Relaxed structures from a DFT study of P substituting for Si at the coincidence interface of B20 CoSi(001) with O-terminated α-quartz SiO2(0001)

They can include metastable forms and reference structures, such as a clean host or a free molecule. Learned potentials proposed many of the starting structures, and made any amorphous part.

A periodic cell (Co81O84PSi115), relaxed in r2SCAN with the first 53 atoms held:
281
Lattice="8.7644 0 0 -4.3822 17.5288 0 0.4487 0.4788 22.386" pbc="T T T"
Si 4.961 2.106 0.055
Si 5.24 7.024 0.192
Co 1.742 8.999 0.379
Si 0.798 11.449 0.407
Si 0.875 2.585 0.453
Si -3.545 15.672 0.505
Si 0.904 15.664 0.513
Co 1.72 0.313 0.612
Co 6.08 4.742 0.554
Co 1.71 4.808 0.555
Si 0.775 6.864 0.585
Co 6.117 9.206 0.722
Co 1.696 13.531 0.729
Co 6.09 0.322 0.773
Co -2.66 13.545 0.801
Si -0.496 4.602 1.247
Si 8.269 0.207 1.279
Si -0.508 8.976 1.32
Si 3.877 13.313 1.329
Si 3.868 0.141 1.441
Co 3.057 2.437 1.383
Si 3.843 4.599 1.356
Co -1.408 6.84 1.446
Co 3.075 6.915 1.446
Si 3.875 9.056 1.356
Co -1.292 11.284 1.366
Si -0.504 13.457 1.439
Co 7.423 2.461 1.516
Co 2.893 11.208 1.535
Co -1.381 15.606 1.588
Co 3.031 15.618 1.562
Si 5.923 9.866 20.24
Si 1.779 1.91 20.289
Si 1.935 6.838 20.293
Si 1.665 12.05 20.29
Si -2.712 14.77 20.303
Si 1.408 17.558 20.334
Si 5.902 5.007 20.362
O 5.599 11.293 20.96
O 2.257 5.487 21.055
O 2.32 0.68 21.152
O 5.605 1.396 21.216
O 0.958 2.953 21.24
O -2.026 13.551 21.185
O 5.63 6.295 21.336
O 5.339 15.816 21.296
O 1.158 16.252 21.252
O 1.503 8 21.426
O 6.083 8.739 21.401
O 1.635 10.843 21.438
O 1.351 13.187 21.415
O 6.093 3.86 21.544
Si -2.283 12.115 22.076
Co 0.838 1.566 2.688
Co 5.192 1.591 2.734
Si 1.706 3.798 2.69
Si 6.037 3.794 2.653
Co 0.837 5.943 2.711
Co 5.184 5.952 2.687
Si 1.687 8.198 2.695
Si 6.039 8.171 2.731
Co 0.755 10.283 2.697
Co 5.197 10.336 2.794
Si -2.735 12.511 2.779
Si 1.66 12.563 2.794
Co 0.805 14.723 2.841
Co 5.153 14.71 2.784
Si -2.722 16.945 2.785
Si 1.689 16.94 2.812
Si -1.33 5.948 3.527
Si 3.064 5.975 3.542
Si -1.356 10.352 3.547
Si 3.052 1.587 3.559
Si 7.445 1.59 3.57
Co -0.405 3.724 3.6
Co 3.935 3.715 3.601
Co -0.445 8.093 3.622
Co 3.938 8.114 3.64
Si 3.042 10.351 3.587
Si -1.35 14.732 3.645
Si 3.041 14.73 3.634
Co -0.46 12.478 3.674
Co 3.913 12.477 3.689
Co -0.449 16.874 3.696
Co 3.945 16.885 3.68
Co 1.733 0.277 4.942
Co 6.141 0.26 4.941
Si 5.266 2.4 4.93
Co 1.754 4.634 4.873
Co 6.131 4.624 4.861
Si 0.878 6.774 4.932
Si 5.254 6.76 4.924
Co 1.732 9.025 4.892
Co 6.101 9.016 4.903
Co -2.659 13.407 4.947
Si 0.871 2.397 4.959
Si 0.854 11.158 4.968
Si 5.242 11.167 4.996
Co 1.731 13.396 4.971
Si -3.535 15.56 5.014
Si 0.867 15.561 5.03
Si -0.498 4.584 5.74
Si 3.893 4.576 5.732
Si -0.532 8.97 5.747
Si 3.862 0.212 5.825
Si 8.249 0.213 5.839
Co 3.021 2.425 5.829
Co 7.404 2.451 5.81
Co -1.378 6.804 5.775
Co 3.019 6.818 5.803
Si 3.868 8.967 5.775
Co -1.383 11.216 5.85
Si -0.511 13.365 5.811
Si 3.864 13.352 5.826
Co 2.968 11.217 5.857
Co -1.391 15.636 5.863
Co 2.998 15.613 5.877
Co 5.221 1.513 7.046
Co 0.77 1.552 7.132
Si 1.708 3.752 7.095
Co 0.836 5.895 7.073
Co 5.216 5.888 7.069
Si 1.699 8.116 7.141
Si 6.061 8.133 7.104
Co 0.813 10.231 7.069
Co 5.163 10.278 7.118
Co 0.822 14.685 7.134
Si 6.1 3.723 7.165
Si -2.728 12.536 7.201
Co 5.153 14.71 7.152
Si -2.72 16.933 7.215
Si 1.687 16.949 7.287
Si 1.646 12.481 7.354
Co 3.951 3.733 7.91
Si 3.053 5.93 7.932
Si 7.468 5.963 7.932
Co -0.448 8.071 7.935
Si 2.996 10.281 7.936
Si -1.366 14.671 7.874
Si 7.365 1.541 8.016
Si 3.211 1.583 8.048
Co -0.392 3.734 7.991
Si -1.245 10.413 8.033
Co 3.902 12.473 8.017
Co -0.541 12.576 8.029
Si 2.953 14.658 7.951
Co 3.912 8.053 8.05
Co 3.898 16.898 8.11
Co -0.441 16.861 8.159
Co 1.709 0.408 9.213
Co 6.186 4.659 9.226
Co 6.147 9.042 9.174
Co 1.726 4.613 9.278
Si 5.326 6.766 9.331
Co -2.744 13.38 9.338
Si 0.847 6.794 9.415
Co 1.774 8.905 9.389
Co 0.687 11.098 9.443
Si 5.244 11.115 9.45
Co 1.677 15.972 9.406
P 0.874 2.434 9.505
Co 5.474 0.882 9.568
Co 1.884 13.332 9.597
Si -2.698 15.716 9.708
Co 3.95 15.01 9.831
Si 4.045 4.653 9.918
Co -0.514 14.844 9.895
Co 7.438 2.579 9.973
Si -0.491 9.111 9.982
Co 2.933 11.075 9.976
Co 3.048 2.494 10.078
Co -1.308 6.984 10.129
Si 4.026 9.028 10.143
Si -0.482 4.758 10.172
Co 2.999 6.669 10.213
Si 3.144 17.499 10.202
Si -0.816 12.601 10.372
Si -0.831 17.608 10.447
Si 4.061 12.927 10.574
Si 5.668 2.151 11.331
Si 1.679 14.753 11.27
Si 1.918 5.135 11.425
Si 1.592 10.005 11.407
O 4.051 8.067 11.573
O 3.822 17.699 11.713
O 0.231 4.964 11.898
O -1.179 12.188 11.943
O 4.262 2.735 12
O 7.147 6.812 11.994
O 0.171 14.998 11.978
O -1.113 17.208 12.05
O 0.133 9.959 12.211
O 4.288 12.768 12.205
O 6.586 1.968 12.702
O 2.548 14.72 12.661
O 2.546 4.519 12.792
O 2.491 9.718 12.766
Si -0.671 5.99 12.941
Si -0.552 11.183 13.046
Si -0.471 16.084 13.03
Si 7.887 1.039 13.056
Si 3.621 8.609 13.069
Si 3.661 3.48 13.33
Si 3.658 13.745 13.325
O 0.379 1.944 13.545
O 0.473 6.849 13.686
O 4.857 9.294 13.806
O 0.536 12.021 13.892
O 4.799 14.679 13.938
O 0.628 16.834 13.925
O 7.368 5.003 13.989
O 3.023 7.413 13.975
O -1.589 10.461 14.023
O -1.456 15.268 14.004
O 4.804 4.289 14.091
O 2.929 2.372 14.227
O 3.117 17.588 14.278
O 3 12.832 14.472
Si 1.437 2.049 14.782
Si 1.645 7.074 14.769
Si 6.036 9.671 14.829
Si 6.145 4.576 14.948
Si -2.67 14.66 14.88
Si 1.769 17.108 15.03
Si 1.624 12.25 15.065
O -2.39 13.162 15.446
O 1.481 0.622 15.507
O 6.569 8.309 15.53
O 1.861 5.738 15.633
O 6.544 3.225 15.727
O 1.231 8.304 15.724
O 1.059 3.223 15.825
O 1.975 10.846 15.764
O 2.097 15.739 15.815
O 5.644 0.744 16.033
O 5.833 5.784 15.97
O 5.518 10.686 15.974
O 1.044 13.317 16.138
O -2.974 15.581 16.157
Si 6.112 7.222 16.647
Si 1.484 9.597 16.648
Si 5.885 12.129 16.606
Si 1.43 4.562 16.656
Si -3.017 17.089 16.711
Si 6.009 2.129 16.795
Si 1.485 14.692 16.884
O 4.73 7.711 17.327
O 4.53 12.635 17.32
O 0.096 9.999 17.367
O 4.698 2.712 17.523
O 0.095 4.973 17.467
O 0.173 15.348 17.543
O 4.346 17.259 17.499
O -1.713 17.273 17.64
O 2.684 4.377 17.652
O 2.626 9.285 17.736
O -1.678 11.953 17.688
O 7.281 7.072 17.756
O 7.193 1.874 17.856
O 2.624 14.362 17.985
Si 3.819 8.46 18.427
Si -0.637 10.961 18.431
Si 3.779 3.579 18.531
Si -0.538 6.007 18.538
Si 3.78 13.377 18.54
Si -0.673 16.369 18.477
Si 8.164 0.802 18.583
O 0.7 1.55 19.133
O 0.339 17.442 19.133
O 4.728 9.52 19.239
O 0.459 11.841 19.238
O 4.74 4.632 19.33
O 0.652 6.786 19.284
O 4.901 14.193 19.343
O 3.204 7.391 19.451
O -1.438 10.004 19.461
O 3.046 12.277 19.497
O -1.503 15.435 19.491
O 3.048 2.628 19.578
O 7.296 5.192 19.587
O 2.91 17.576 19.718

A periodic cell (Co81O84PSi115), relaxed in r2SCAN with the first 53 atoms held:
281
Lattice="8.7644 0 0 -4.3822 17.5288 0 0.4487 0.4788 22.386" pbc="T T T"
Si 4.961 2.106 0.055
Si 5.24 7.024 0.192
Co 1.742 8.999 0.379
Si 0.798 11.449 0.407
Si 0.875 2.585 0.453
Si -3.545 15.672 0.505
Si 0.904 15.664 0.513
Co 1.72 0.313 0.612
Co 6.08 4.742 0.554
Co 1.71 4.808 0.555
Si 0.775 6.864 0.585
Co 6.117 9.206 0.722
Co 1.696 13.531 0.729
Co 6.09 0.322 0.773
Co -2.66 13.545 0.801
Si -0.496 4.602 1.247
Si 8.269 0.207 1.279
Si -0.508 8.976 1.32
Si 3.877 13.313 1.329
Si 3.868 0.141 1.441
Co 3.057 2.437 1.383
Si 3.843 4.599 1.356
Co -1.408 6.84 1.446
Co 3.075 6.915 1.446
Si 3.875 9.056 1.356
Co -1.292 11.284 1.366
Si -0.504 13.457 1.439
Co 7.423 2.461 1.516
Co 2.893 11.208 1.535
Co -1.381 15.606 1.588
Co 3.031 15.618 1.562
Si 5.923 9.866 20.24
Si 1.779 1.91 20.289
Si 1.935 6.838 20.293
Si 1.665 12.05 20.29
Si -2.712 14.77 20.303
Si 1.408 17.558 20.334
Si 5.902 5.007 20.362
O 5.599 11.293 20.96
O 2.257 5.487 21.055
O 2.32 0.68 21.152
O 5.605 1.396 21.216
O 0.958 2.953 21.24
O -2.026 13.551 21.185
O 5.63 6.295 21.336
O 5.339 15.816 21.296
O 1.158 16.252 21.252
O 1.503 8 21.426
O 6.083 8.739 21.401
O 1.635 10.843 21.438
O 1.351 13.187 21.415
O 6.093 3.86 21.544
Si -2.283 12.115 22.076
Co 0.834 1.566 2.688
Co 5.19 1.59 2.738
Si 1.705 3.798 2.69
Si 6.035 3.793 2.654
Co 0.837 5.943 2.71
Co 5.182 5.954 2.685
Si 1.687 8.199 2.692
Si 6.04 8.173 2.729
Co 0.756 10.285 2.695
Co 5.2 10.338 2.79
Si -2.729 12.514 2.777
Si 1.661 12.565 2.792
Co 0.808 14.726 2.845
Co 5.154 14.711 2.787
Si -2.724 16.944 2.786
Si 1.687 16.942 2.816
Si -1.332 5.951 3.525
Si 3.063 5.977 3.541
Si -1.353 10.357 3.546
Si 3.05 1.588 3.56
Si 7.439 1.589 3.571
Co -0.408 3.726 3.596
Co 3.932 3.716 3.603
Co -0.444 8.097 3.619
Co 3.939 8.117 3.636
Si 3.045 10.351 3.583
Si -1.347 14.736 3.647
Si 3.041 14.731 3.636
Co -0.456 12.483 3.677
Co 3.916 12.476 3.677
Co -0.448 16.875 3.706
Co 3.939 16.88 3.686
Co 1.735 0.275 4.94
Si 5.257 2.404 4.938
Co 1.754 4.635 4.874
Co 6.127 4.629 4.858
Si 0.88 6.778 4.926
Si 5.253 6.765 4.919
Co 1.732 9.029 4.886
Co 6.102 9.023 4.899
Co -2.654 13.411 4.946
Co 6.129 0.262 4.955
Si 0.87 2.401 4.953
Si 0.856 11.16 4.964
Si 5.247 11.17 4.989
Co 1.734 13.4 4.974
Si -3.535 15.562 5.017
Si 0.871 15.562 5.045
Si -0.5 4.596 5.727
Si 3.887 4.581 5.736
Si -0.53 8.979 5.741
Si 3.853 0.222 5.841
Si 8.244 0.213 5.826
Co 3.01 2.433 5.835
Co 7.397 2.459 5.803
Co -1.378 6.818 5.765
Co 3.017 6.828 5.798
Si 3.869 8.976 5.769
Co 2.972 11.219 5.849
Si 3.877 13.339 5.796
Si -0.497 13.379 5.816
Co -1.378 11.228 5.851
Co -1.386 15.635 5.869
Co 2.996 15.598 5.93
Co 0.77 1.54 7.107
Co 5.192 1.542 7.068
Si 1.694 3.743 7.121
Co 0.835 5.905 7.064
Co 5.206 5.906 7.061
Si 1.698 8.124 7.138
Si 6.06 8.146 7.097
Co 0.815 10.235 7.066
Co 5.163 10.292 7.116
Si 6.093 3.735 7.168
Si -2.725 12.541 7.195
Co 0.882 14.685 7.17
Co 5.127 14.708 7.157
Si -2.718 16.93 7.227
Si 1.642 12.456 7.343
Si 1.655 16.998 7.287
Co 3.945 3.745 7.92
Si 3.054 5.949 7.928
Si -1.294 5.991 7.92
Co -0.448 8.089 7.933
Si 2.999 10.292 7.932
Si -1.356 14.677 7.864
Si 7.393 1.55 7.988
Co -0.415 3.774 7.954
Co 3.908 8.073 8.043
Si -1.238 10.424 8.034
Co 3.892 12.516 7.999
Co -0.536 12.596 8.029
P 2.984 14.692 7.975
Si 3.147 1.602 8.073
Co 3.877 16.903 8.088
Co -0.462 16.862 8.192
Co 1.679 0.371 9.238
Co 6.182 4.718 9.202
Co 6.145 9.054 9.169
Co 1.721 4.654 9.257
Si 5.317 6.799 9.325
Co -2.735 13.372 9.332
Si 0.841 6.808 9.419
Co 1.775 8.921 9.386
Si 5.239 11.126 9.433
Co 1.737 15.972 9.376
Si 0.793 2.448 9.515
Co 0.686 11.112 9.451
Co 5.469 0.84 9.589
Co 1.95 13.375 9.554
Si -2.619 15.695 9.727
Co 4.001 15.004 9.786
Co 7.223 2.658 9.869
Si 4.049 4.679 9.921
Co -0.457 14.721 9.87
Si -0.492 9.122 9.985
Co 2.94 11.098 9.966
Co 3.082 2.526 10.104
Co -1.307 6.996 10.127
Si 4.023 9.041 10.141
Si -0.485 4.732 10.163
Co 2.995 6.686 10.217
Si 3.183 17.553 10.197
Si -0.858 12.54 10.383
Si -0.86 17.699 10.479
Si 4.087 12.932 10.581
Si 1.704 14.772 11.25
Si 5.685 2.116 11.381
Si 1.916 5.111 11.409
Si 1.59 10.023 11.402
O 4.043 8.079 11.571
O 3.813 17.677 11.732
O 0.225 4.954 11.885
O 0.185 15.007 11.937
O 4.258 2.731 11.998
O 7.142 6.801 11.985
O -1.215 12.15 11.959
O -1.116 17.204 12.058
O 0.139 9.946 12.221
O 4.302 12.777 12.21
O 2.55 14.717 12.651
O 6.521 1.871 12.786
O 2.542 4.518 12.787
O 2.505 9.751 12.755
Si -0.679 5.974 12.932
Si -0.463 16.066 13.014
Si 7.871 0.998 13.084
Si 3.614 8.623 13.067
Si -0.557 11.162 13.059
Si 3.649 3.471 13.327
Si 3.656 13.746 13.328
O 0.348 1.932 13.561
O 0.458 6.831 13.689
O 4.857 9.291 13.809
O 0.527 12.021 13.891
O 0.635 16.796 13.925
O 7.352 4.984 13.973
O 3.002 7.43 13.966
O -1.576 10.434 14.048
O 4.789 14.681 13.951
O -1.453 15.231 13.969
O 4.789 4.274 14.101
O 2.908 2.36 14.214
O 3.141 17.527 14.304
O 2.99 12.829 14.467
Si 1.421 2.043 14.783
Si 1.633 7.069 14.766
Si 6.032 9.656 14.84
Si 6.138 4.558 14.945
Si -2.663 14.648 14.871
Si 1.772 17.076 15.035
Si 1.619 12.239 15.063
O -2.395 13.148 15.438
O 1.474 0.62 15.515
O 6.56 8.292 15.534
O 1.866 5.736 15.629
O 6.543 3.209 15.723
O 1.213 8.293 15.727
O 1.973 10.829 15.747
O 1.056 3.223 15.823
O 2.09 15.712 15.828
O 5.643 0.725 16.024
O 5.836 5.765 15.972
O 5.514 10.674 15.982
O -2.939 15.576 16.148
O 1.041 13.292 16.151
Si 1.482 9.588 16.644
Si 5.883 12.121 16.605
Si 1.436 4.559 16.653
Si 6.109 7.203 16.651
Si -3.007 17.08 16.712
Si 6.012 2.109 16.788
Si 1.478 14.668 16.898
O 4.728 7.693 17.332
O 4.53 12.631 17.321
O 0.101 9.999 17.37
O 4.708 2.693 17.529
O 0.107 4.97 17.473
O 4.361 17.231 17.514
O 2.697 4.367 17.64
O 0.167 15.329 17.554
O -1.702 17.274 17.637
O 2.631 9.278 17.725
O -1.678 11.95 17.686
O 7.204 1.849 17.838
O 7.28 7.061 17.757
O 2.617 14.346 17.999
Si 3.821 8.455 18.425
Si -0.636 10.961 18.431
Si 3.786 3.57 18.527
Si -0.534 6.001 18.541
Si 3.782 13.368 18.545
Si -0.67 16.365 18.479
Si 8.171 0.786 18.582
O 0.702 1.545 19.132
O 0.345 17.438 19.13
O 4.732 9.517 19.234
O 0.459 11.844 19.237
O 4.744 4.627 19.326
O 0.652 6.788 19.285
O 4.902 14.188 19.343
O 3.204 7.392 19.454
O -1.436 10.006 19.463
O 3.051 12.267 19.503
O -1.505 15.439 19.495
O 3.048 2.629 19.578
O 7.299 5.188 19.591
O 2.912 17.574 19.721

A periodic cell (Co81O84PSi115), relaxed in r2SCAN with the first 53 atoms held:
281
Lattice="8.7644 0 0 -4.3822 17.5288 0 0.4487 0.4788 22.386" pbc="T T T"
Si 4.961 2.106 0.055
Si 5.24 7.024 0.192
Co 1.742 8.999 0.379
Si 0.798 11.449 0.407
Si 0.875 2.585 0.453
Si -3.545 15.672 0.505
Si 0.904 15.664 0.513
Co 1.72 0.313 0.612
Co 6.08 4.742 0.554
Co 1.71 4.808 0.555
Si 0.775 6.864 0.585
Co 6.117 9.206 0.722
Co 1.696 13.531 0.729
Co 6.09 0.322 0.773
Co -2.66 13.545 0.801
Si -0.496 4.602 1.247
Si 8.269 0.207 1.279
Si -0.508 8.976 1.32
Si 3.877 13.313 1.329
Si 3.868 0.141 1.441
Co 3.057 2.437 1.383
Si 3.843 4.599 1.356
Co -1.408 6.84 1.446
Co 3.075 6.915 1.446
Si 3.875 9.056 1.356
Co -1.292 11.284 1.366
Si -0.504 13.457 1.439
Co 7.423 2.461 1.516
Co 2.893 11.208 1.535
Co -1.381 15.606 1.588
Co 3.031 15.618 1.562
Si 5.923 9.866 20.24
Si 1.779 1.91 20.289
Si 1.935 6.838 20.293
Si 1.665 12.05 20.29
Si -2.712 14.77 20.303
Si 1.408 17.558 20.334
Si 5.902 5.007 20.362
O 5.599 11.293 20.96
O 2.257 5.487 21.055
O 2.32 0.68 21.152
O 5.605 1.396 21.216
O 0.958 2.953 21.24
O -2.026 13.551 21.185
O 5.63 6.295 21.336
O 5.339 15.816 21.296
O 1.158 16.252 21.252
O 1.503 8 21.426
O 6.083 8.739 21.401
O 1.635 10.843 21.438
O 1.351 13.187 21.415
O 6.093 3.86 21.544
Si -2.283 12.115 22.076
Co 0.841 1.568 2.691
Co 5.192 1.59 2.739
Si 1.707 3.798 2.692
Si 6.034 3.793 2.655
Co 0.838 5.943 2.711
Co 5.182 5.952 2.686
Si 1.687 8.199 2.694
Si 6.038 8.172 2.729
Co 0.754 10.285 2.696
Co 5.196 10.337 2.793
Si -2.734 12.511 2.778
Si 1.66 12.563 2.793
Co 0.808 14.723 2.839
Co 5.154 14.71 2.782
Si -2.721 16.945 2.782
Si 1.692 16.941 2.81
Si -1.332 5.949 3.526
Si 3.063 5.974 3.542
Si -1.357 10.354 3.546
Si 3.054 1.587 3.562
Si 7.447 1.592 3.569
Co -0.403 3.726 3.6
Co 3.931 3.708 3.611
Co -0.445 8.096 3.619
Co 3.937 8.116 3.639
Si 3.042 10.354 3.587
Si -1.348 14.729 3.642
Si 3.043 14.73 3.632
Co -0.46 12.48 3.673
Co 3.913 12.479 3.688
Co -0.445 16.871 3.69
Co 3.949 16.885 3.676
Co 1.747 0.279 4.94
Co 6.141 0.263 4.94
Si 5.263 2.399 4.94
Co 1.757 4.631 4.88
Co 6.127 4.626 4.86
Si 0.879 6.778 4.926
Si 5.252 6.764 4.921
Co 1.731 9.03 4.889
Co 6.097 9.022 4.9
Co -2.659 13.408 4.947
Si 0.883 2.404 4.96
Si 0.853 11.163 4.966
Si 5.24 11.173 4.995
Co 1.733 13.397 4.969
Si -3.531 15.557 5.009
Si 0.873 15.56 5.026
Si -0.499 4.595 5.728
Si 3.888 4.576 5.737
Si -0.533 8.979 5.742
Si 3.881 0.199 5.807
Si 8.251 0.212 5.824
Co 7.397 2.455 5.808
Co -1.379 6.816 5.766
Co 3.016 6.825 5.8
Si 3.866 8.976 5.773
Co -1.385 11.22 5.845
Si -0.512 13.366 5.813
Si 3.865 13.357 5.827
Co 3.027 2.403 5.898
Co 2.968 11.224 5.856
Co -1.382 15.629 5.859
Co 3.003 15.619 5.875
Co 0.756 1.539 7.096
Co 5.218 1.511 7.076
Si 1.683 3.753 7.115
Co 0.837 5.906 7.066
Co 5.204 5.902 7.064
Si 1.697 8.126 7.138
Si 6.059 8.146 7.1
Co 0.81 10.239 7.067
Co 5.161 10.29 7.119
Co 0.822 14.692 7.13
Si 6.11 3.739 7.167
Si -2.726 12.548 7.208
Co 5.154 14.716 7.151
Si -2.725 16.919 7.186
Si 1.644 12.489 7.349
Si 1.716 16.948 7.287
Co 3.961 3.737 7.913
Si 3.052 5.947 7.931
Si -1.291 5.991 7.92
Co -0.449 8.087 7.932
Si 2.993 10.292 7.936
Si -1.352 14.69 7.894
Si 7.41 1.536 8.01
Co -0.417 3.769 7.958
Co 3.906 8.07 8.046
Si -1.249 10.421 8.03
Co 3.896 12.488 8.022
Co -0.542 12.576 8.027
Si 2.949 14.663 7.954
P 3.32 1.617 8.117
Co -0.411 16.892 8.117
Co 3.923 16.905 8.151
Co 1.804 0.458 9.135
Co 6.19 4.72 9.202
Co 6.144 9.055 9.175
Co 1.731 4.63 9.267
Si 5.32 6.799 9.326
Co -2.731 13.412 9.342
Si 0.843 6.799 9.415
Co 1.77 8.913 9.387
Co 0.688 11.104 9.434
Si 5.246 11.132 9.449
Co 1.682 15.993 9.416
Si 0.789 2.446 9.527
Co 5.422 0.839 9.607
Co 1.842 13.331 9.603
Si -2.765 15.773 9.68
Co 3.921 14.992 9.843
Co 7.212 2.652 9.882
Si 4.062 4.681 9.921
Co -0.552 15.006 9.93
Si -0.493 9.117 9.984
Co 2.929 11.085 9.979
Co 3.198 2.496 10.054
Co -1.305 6.992 10.126
Si 4.021 9.039 10.145
Si -0.482 4.724 10.165
Co 2.995 6.68 10.215
Si 3.133 17.544 10.214
Si -0.779 12.669 10.361
Si -0.856 17.472 10.49
Si 4.063 12.925 10.585
Si 1.67 14.754 11.278
Si 5.657 2.102 11.39
Si 1.911 5.117 11.412
Si 1.587 10.011 11.405
O 4.038 8.069 11.571
O 3.804 17.693 11.727
O 0.221 4.956 11.886
O -1.153 12.236 11.927
O 4.227 2.7 12.007
O 7.14 6.806 11.983
O 0.165 15.009 11.994
O -1.149 17.203 12.121
O 0.118 9.982 12.194
O 4.281 12.758 12.216
O 2.543 14.714 12.667
O 6.508 1.872 12.79
O 2.535 4.512 12.785
O 2.468 9.706 12.77
Si -0.685 5.976 12.931
Si -0.566 11.206 13.031
Si 7.863 1.004 13.086
Si 3.601 8.599 13.07
Si -0.478 16.072 13.073
Si 3.636 3.463 13.331
Si 3.651 13.738 13.334
O 0.338 1.938 13.567
O 0.451 6.832 13.692
O 4.834 9.282 13.814
O 0.517 12.021 13.906
O 4.796 14.666 13.948
O 7.347 4.979 13.964
O 3.003 7.397 13.967
O -1.627 10.478 13.982
O -1.45 15.237 14.041
O 0.629 16.81 13.963
O 4.787 4.265 14.091
O 2.897 2.367 14.235
O 3.141 17.527 14.303
O 2.987 12.825 14.479
Si 1.41 2.034 14.792
Si 1.631 7.053 14.768
Si 6.027 9.671 14.815
Si 6.132 4.564 14.938
Si -2.68 14.643 14.9
Si 1.614 12.237 15.072
Si 1.783 17.081 15.055
O 1.469 0.602 15.505
O 6.575 8.312 15.515
O -2.4 13.145 15.459
O 1.852 5.714 15.624
O 6.538 3.226 15.733
O 1.225 8.281 15.731
O 1.041 3.201 15.847
O 1.967 10.825 15.752
O 2.102 15.713 15.841
O 5.83 5.788 15.946
O 5.668 0.731 16.047
O 5.517 10.672 15.975
O 1.04 13.293 16.161
O -2.991 15.564 16.175
Si 6.117 7.222 16.631
Si 1.483 9.581 16.647
Si 5.879 12.111 16.616
Si 1.426 4.546 16.66
Si -3.024 17.077 16.716
Si 6.014 2.125 16.801
Si 1.48 14.669 16.905
O 4.738 7.709 17.322
O 4.524 12.616 17.33
O 0.099 9.988 17.371
O 4.698 2.698 17.528
O 0.098 4.966 17.477
O 4.342 17.255 17.508
O 2.688 4.369 17.647
O 0.167 15.333 17.554
O -1.714 17.266 17.636
O 7.287 7.066 17.738
O 2.631 9.278 17.729
O -1.682 11.938 17.695
O 7.199 1.881 17.863
O 2.615 14.343 18.009
Si 3.824 8.455 18.423
Si -0.634 10.952 18.434
Si 3.781 3.573 18.531
Si -0.536 6.008 18.536
Si -0.673 16.366 18.479
Si 8.165 0.804 18.587
Si 3.781 13.365 18.551
O 0.704 1.549 19.132
O 0.341 17.439 19.131
O 4.733 9.517 19.235
O 0.463 11.839 19.234
O 4.742 4.628 19.328
O 0.652 6.79 19.284
O 4.904 14.188 19.342
O 3.206 7.388 19.449
O -1.432 10 19.47
O 3.055 12.264 19.511
O -1.504 15.439 19.497
O 3.05 2.629 19.582
O 7.295 5.199 19.587
O 2.911 17.579 19.722
